Computed values

## BeCd4S5 (I-4)
HSE06 hybrid DFT results
theoretical E_g^dir: 2.598 eV